With ωB97M-V/SMD//B3LYP-D4 with no outer waters, we obtain for the aqueous equilibrium [Zn(SO4)(H2O)5] + SO4²⁻ ⇌ [Zn(SO4)2(H2O)4]²⁻ + H2O (ligand, in any protonation state: sulfate) (remark: this method missed its lab check; the method's mean absolute error on like measurements is 8.1 log units) a log10 K_assoc at T = 25 °C of 7.0 and a ΔG° of reaction at 25 °C of -40.2 kJ mol⁻¹. Calculations on the aqueous-phase ligand exchange [In(CH3N5)(OH)(H2O)4]²⁺ + CH2N5⁻ → [In(CH2N5)(CH3N5)(OH)(H2O)3]⁺ + H2O (ligand, in any protonation state: 5-aminotetrazolate) with ωB97M-V/C-PCM//B3LYP-D4 with no outer waters (remark: the same calculation in ωB97M-V/SMD missed its lab check) yield a log10 K_assoc at T = 25 °C of 10.8. With ωB97M-V/SMD//B3LYP-D4 with no outer waters, we obtain for the reaction [Co(H2O)6]³⁺ + C3H2O4²⁻ ⇌ [Co(C3H2O4)(H2O)4]⁺ + 2 H2O in aqueous solution (ligand, in any protonation state: malonate) (remark: this method missed its lab check; the method's mean absolute error on like measurements is 8.1 log units) a log10 K_assoc at T = 25 °C of 30.5 and a ΔG° of reaction at 25 °C of -174.0 kJ mol⁻¹. Calculations on the aqueous complexation of [Sn(H2O)5]²⁺ by C6H5N3 yielding [Sn(C6H5N3)(H2O)3]²⁺ + 2 H2O (ligand, in any protonation state: benzotriazole) with ωB97M-V/SMD//B3LYP-D4 with 12 explicit outer waters (remark: this method missed its lab check; the method's mean absolute error on like measurements is 1.8 log units) yield a log10 K_assoc at T = 25 °C of -1.3 and a ΔG° of reaction at 25 °C of 7.6 kJ mol⁻¹. Calculations on the aqueous equilibrium [Cr(H2O)6]³⁺ + C6H5O7³⁻ ⇌ [Cr(C6H5O7)(H2O)3] + 3 H2O (ligand, in any protonation state: citrate) with r2SCAN-D4/SMD//B3LYP-D4 with no outer waters (remark: the same calculation in ωB97M-V/SMD missed its lab check; the method's mean absolute error on like measurements is 8.8 log units) yield a log10 K_assoc at T = 25 °C of 42.9. With r2SCAN-D4/SMD//B3LYP-D4 with no outer waters, we obtain for the aqueous equilibrium [Mn(H2O)6]²⁺ + C2H4O7P2⁴⁻ ⇌ [Mn(C2H4O7P2)(H2O)4]²⁻ + 2 H2O (ligand, in any protonation state: 1-hydroxyethane-1,1-diphosphonate) (remark: the same calculation in ωB97M-V/SMD missed its lab check; the method's mean absolute error on like measurements is 8.8 log units) a log10 K_assoc at T = 25 °C of 29.2. Calculations on the aqueous equilibrium [Ni(C2H8N2)(H2O)4]²⁺ + C2H8N2 ⇌ [Ni(C2H8N2)2(H2O)2]²⁺ + 2 H2O (ligand, in any protonation state: ethylenediamine) with ωB97M-V/SMD//B3LYP-D4 with no outer waters (remark: this method missed its lab check; the method's mean absolute error on like measurements is 8.1 log units) yield a log10 K_assoc at T = 25 °C of 11.8 and a ΔG° of reaction at 25 °C of -67.5 kJ mol⁻¹. With LC-ωPBE-D3(BJ)/SMD//B3LYP-D4 with no outer waters, we obtain for the aqueous equilibrium [AsCl3] + Cl⁻ ⇌ [AsCl4]⁻ (remark: the same calculation in ωB97M-V/SMD missed its lab check; the method's mean absolute error on like measurements is 8.8 log units) a log10 K_assoc at T = 25 °C of 0.4. Calculations on the aqueous equilibrium [Ca(H2O)9]²⁺ + F⁻ ⇌ [CaF(H2O)7]⁺ + 2 H2O with r2SCAN-D4/SMD//B3LYP-D4 with no outer waters (remark: the same calculation in ωB97M-V/SMD missed its lab check; the method's mean absolute error on like measurements is 8.8 log units) yield a log10 K_assoc at T = 25 °C of 16.5. Calculations on the aqueous equilibrium [Ag(H2O)5]⁺ + NO3⁻ ⇌ [Ag(NO3)(H2O)3] + 2 H2O (ligand, in any protonation state: nitrate) with LC-ωPBE-D3(BJ)/SMD//B3LYP-D4 with no outer waters (remark: the same calculation in ωB97M-V/SMD missed its lab check; the method's mean absolute error on like measurements is 8.8 log units; a structure keeps a stray imaginary mode) yield a log10 K_assoc at T = 25 °C of 1.7. With ωB97M-V/C-PCM//B3LYP-D4 with no outer waters, we obtain for the reaction [Pd(H2O)4]²⁺ + C2H4NO2⁻ ⇌ [Pd(C2H4NO2)(H2O)2]⁺ + 2 H2O in aqueous solution (ligand, in any protonation state: glycinate) (remark: the same calculation in ωB97M-V/SMD missed its lab check; a structure keeps a stray imaginary mode) a log10 K_assoc at T = 25 °C of 36.2. With ωB97M-V/C-PCM//B3LYP-D4 with no outer waters, we obtain for the aqueous equilibrium [Fe(H2O)6]³⁺ + C2H3O2⁻ ⇌ [Fe(C2H3O2)(H2O)5]²⁺ + H2O (ligand, in any protonation state: acetate) (remark: the same calculation in ωB97M-V/SMD missed its lab check) a log10 K_assoc at T = 25 °C of 24.6. With PBE0-D3(BJ)/SMD//B3LYP-D4 with no outer waters, we obtain for the aqueous equilibrium [Fe(H2O)6]²⁺ + C2H8N2 ⇌ [Fe(C2H8N2)(H2O)4]²⁺ + 2 H2O (ligand, in any protonation state: ethylenediamine) (remark: the same calculation in ωB97M-V/SMD missed its lab check; the method's mean absolute error on like measurements is 8.8 log units) a log10 K_assoc at T = 25 °C of 11.4. Calculations on the aqueous equilibrium [In(H2O)6]³⁺ + C4H5NO4²⁻ ⇌ [In(C4H5NO4)(H2O)4]⁺ + 2 H2O (ligand, in any protonation state: iminodiacetate) with ωB97M-V/C-PCM//B3LYP-D4 with no outer waters (remark: the same calculation in ωB97M-V/SMD missed its lab check) yield a log10 K_assoc at T = 25 °C of 44.9. Calculations on [In(H2O)6]³⁺(aq) + C5H7O2⁻(aq) ⇌ [In(C5H7O2)(H2O)4]²⁺(aq) + 2 H2O (ligand, in any protonation state: acetylacetonate) with ωB97M-V/C-PCM//B3LYP-D4 with no outer waters (remark: the same calculation in ωB97M-V/SMD missed its lab check; a structure keeps a stray imaginary mode) yield a log10 K_assoc at T = 25 °C of 29.8. With ωB97M-V/C-PCM//B3LYP-D4 with no outer waters, we obtain for [Ga(NH3)3(H2O)3]^3+ + NH3 <=> [Ga(NH3)4(H2O)2]^3+ + H2O (aqueous) (remark: the same calculation in ωB97M-V/SMD missed its lab check) a log10 K_assoc at T = 25 °C of 7.9.